First-principles data

compound, space group, functional, E_f [eV atom⁻¹]
Ca2TeCl2, P-3m1, PET-MAD-S 1.6 (machine-learned potential), -2.41
WMo2Cr, F-43m, PBEsol, 0.05
hexagonal Pd1 Y1 Zn1, P-62m, PBEsol, -0.73
trigonal Cs1 I1 O6 Ti1, P312, r2SCAN, -1.68